First-principles data

According to HSE, a sheet of InS (two layers, turned 180°, S over S) has an electron affinity of 4.3 eV.
According to SCAN, a 2D slab of PtSeTe (bilayer, 180° twist, Te on top of Se) (remark: doubtful) has an electron affinity of 5.2 eV.
At the PBE+D3 level, a 2D slab of Zn2AsBr (remark: doubtful) shows an electron affinity of 3.8 eV.
According to r²SCAN, a 2D slab of ZrSeTe (bilayer, 180° twist, Te on top of Zr) (remark: doubtful) has an electron affinity of 5.2 eV.
According to r²SCAN+rVV10, a sheet of InGaSe2 (two layers, turned 180°, Se over In) (remark: doubtful) has an electron affinity of 4.6 eV.
At the HSEsol level, a 2D slab of dibismuth tritelluride (bilayer, 180° twist, Te on top of Te) shows an electron affinity of 4.3 eV.
According to LDA, a 2D slab of molybdenum(IV) telluride (bilayer, 180° twist, Te on top of Te) has an electron affinity of 4.0 eV.
At the HSE level, a 2D slab of BiSbSe3 (parallel-stacked bilayer, Se on top of Se) (remark: doubtful) shows an electron affinity of 4.9 eV.
According to LDA, a sheet of PtSSe (remark: doubtful) has an electron affinity of 5.1 eV.
At the LDA level, a 2D slab of BiSbSeTe2 (bilayer, 180° twist, Te on top of Sb) (remark: doubtful) shows an electron affinity of 4.7 eV.
At the HSE level, a 2D slab of cadmium dichloride (bilayer, 180° twist, Cl on top of Cl) shows an electron affinity of 3.9 eV.
At the LDA level, a sheet of WSeTe (two layers, turned 180°, Te over W) (remark: doubtful) shows an electron affinity of 4.4 eV.
At the PBE+D3(BJ) level, a 2D slab of indium(II) selenide shows an electron affinity of 4.3 eV.
According to HSE06@PBE, a sheet of WSTe (two layers, turned 180°, S over a hollow) (remark: doubtful) has an electron affinity of 2.8 eV.
At the HSE06@PBE level, a 2D slab of hafnium(IV) sulfide (bilayer, 0° twist, S atop Hf) shows an electron affinity of 4.9 eV.
At the PBE+D3(BJ) level, a 2D slab of WSSe (bilayer, 180° twist, Se on top of W) (remark: doubtful) shows an electron affinity of 4.7 eV.
At the revPBE level, a 2D slab of MoSeTe (remark: doubtful) shows an electron affinity of 4.1 eV.
According to PBEsol+D3(BJ), a sheet of GeSSe (remark: doubtful) has an electron affinity of 5.9 eV.
At the HSE03 level, a sheet of Sb2SSeTe (two layers, parallel, Te over S) (remark: doubtful: the step to a band edge, which was taken from another method's bands, may not hold here) shows an electron affinity of 5.6 eV.
At the r²SCAN+rVV10 level, a 2D slab of MnBi2Te4 (bilayer, 180° twist, Te on top of Te) shows an electron affinity of 4.0 eV.
At the LDA level, a 2D slab of VPO3 (bilayer, 180° twist, O on top of O) (remark: doubtful: the cells may be in different spin or electronic states, so their differences needn't come from the stated change) shows an electron affinity of 4.8 eV.
At the WC level, a 2D slab of moly disulfide (bilayer, one layer rotated by 180°, S at the hollow site) shows an electron affinity of 4.2 eV.
At the r²SCAN+D3(BJ) level, a 2D slab of cadmium dibromide (double layer, interlayer rotation 180°, Br over a subsurface Br site) shows an electron affinity of 3.8 eV.
At the GGA-PBE level, a 2D slab of molybdenum(IV) selenide shows an electron affinity of 3.8 eV.